Computed values

RPBE run on Ag at the Σ9 (114)[1-10] symmetric tilt grain boundary in fcc Cu, one solute atom per 1.08 nm² (remark: the same calculation in r2SCAN missed its lab check) finished: segregation energy from a substitutional site in bulk Cu (negative if bound) (most stable site) = -0.41 eV